Computed values

| formula | space group | case | theory | remark | result |
|---|---|---|---|---|---|
| Cr dissolved interstitially in amorphous silicon nitride SiN:H with 20% H | - | q = +2 e, Fermi level in mid-gap, arithmetic mean over the global-minimum sites of the cells | HSE06 on r²SCAN geometries | not checked against measurements; the glass is a bond-switching model; the guest binds to a flaw of the glass in some cells | incorporation energy relative to an isolated Cr atom -1.61 eV |
| cubic OsAl | Pm-3m, cubic | Co_{Al} center, chemical potentials bounded by the elemental phases or spontaneous vacancy formation, competing compounds not considered | RPBE on r²SCAN geometries | not checked against measurements | dissolution energy of Co from bulk Co (Os-rich) 0.85 eV; dissolution energy of Co from bulk Co (Al-rich) 1.58 eV |
| cubic Ni3Si | Pm-3m, cubic | Ag_{Si} center, chemical potentials bounded by the elemental phases or spontaneous vacancy formation, competing compounds not considered | r2SCAN | not checked against measurements | dissolution energy of Ag from bulk Ag (Ni-rich) 1.68 eV; dissolution energy of Ag from bulk Ag (Si-rich) 3.42 eV |
| TiB2 | P6/mmm | F trapped at a vacancy of Ti, F next to 1 B, including the vacancy's formation, F taken from F2 gas, removed Ti referred to the pure element | PBEsol on rescaled r²SCAN geometries | not checked against measurements | solution energy without ZPE correction 6.27 eV; solution energy including r2SCAN zero-point energy 6.31 eV |
| cubic ZrN | Fm-3m, cubic | B bound to the N vacancy, B coordinated by 6 Zr, vacancy formation energy included, B from B2H6 releasing H2, removed N referenced to elemental N | RPBE on rescaled r²SCAN geometries | not checked against measurements | solution energy without ZPE correction 1.81 eV; solution energy including r2SCAN zero-point energy 1.50 eV |
| TaN | P-62m | Zn on N's site, rich limits set by the pure elements or spontaneous vacancies, ignoring other compounds | optB86b-vdW on r²SCAN geometries | not checked against measurements; may not be converged with the cell's size | dissolution energy of Zn from bulk Zn (Ta-rich) 5.31 eV; dissolution energy of Zn from bulk Zn (N-rich) 7.99 eV |
| tetragonal Ti2N | P42/mnm, tetragonal | Sb_{Ti} center, chemical potentials bounded by the elemental phases or spontaneous vacancy formation, competing compounds not considered | optB86b-vdW on r²SCAN geometries | not checked against measurements; may not be converged with the cell's size | dissolution energy of Sb from bulk Sb (Ti-rich) 4.33 eV; dissolution energy of Sb from bulk Sb (N-rich) 2.15 eV |
| interstitial Ti in amorphous HfSiO4 | - | q = +4 e, Fermi level in mid-gap, arithmetic mean over the global-minimum sites of the cells | HSE06 on r²SCAN geometries | not checked against measurements; a learned potential made the glass | incorporation energy relative to an isolated Ti atom -6.22 eV |
| Pd2Si | P-62m | Zr on Pd's site, the lowest of the inequivalent sites | RPBE on r²SCAN geometries | not checked against measurements; the whole cell distorts, so it may depend on the cell's size | dissolution energy of Zr with elemental bulk Zr and Pd as reference states -0.33 eV |
| orthorhombic TiSi2 | Fddd, orthorhombic | I bound to the Si vacancy, I adjacent to 5 Ti and 9 Si, including the cost of creating the Si vacancy, relative to gas-phase I2 and pure silicon | PBEsol on rescaled r²SCAN geometries | not checked against measurements | solution energy without ZPE correction 2.22 eV; solution energy including r2SCAN zero-point energy 2.25 eV |
| Sc dissolved interstitially in amorphous silicon nitride SiN:H with 20% H | - | q = +2 e, Fermi level in mid-gap, arithmetic mean over the global-minimum sites of the cells | r2SCAN | not checked against measurements; the glass is a bond-switching model; the guest binds to a flaw of the glass in some cells | solution energy referenced to bulk Sc 0.04 eV; incorporation energy relative to an isolated Sc atom -3.97 eV |
| hexagonal Ti2AlN | P63/mmc, hexagonal | Nb_{Al} center | optB86b-vdW on r²SCAN geometries | not checked against measurements | dissolution energy of Nb with elemental bulk Nb and Al as reference states 1.28 eV |
| amorphous TiSi2O6 | - | one Ne atom, at one cell's lowest site, centred 3.02 Å from the nearest atom of the undisturbed glass, closest contact Ne to O 3.02 Å | r²SCAN+rVV10 | not checked against measurements; a learned potential made the glass | energy of solution from the gas phase (negative if energetically favourable) -0.16 eV; E_sol(with ZPE) − E_sol(without ZPE) 0.01 eV |
| cubic RuAl | Pm-3m, cubic | Re_{Ru} center, chemical potentials bounded by the elemental phases or spontaneous vacancy formation, competing compounds not considered | PBEsol on r²SCAN geometries | not checked against measurements | dissolution energy of Re from bulk Re (Ru-rich) 1.24 eV; dissolution energy of Re from bulk Re (Al-rich) -0.02 eV |
| orthorhombic RhSi | Pnma, orthorhombic | Co_{i} center | PBEsol on r²SCAN geometries | not checked against measurements | solution energy of Co relative to bulk Co 1.63 eV |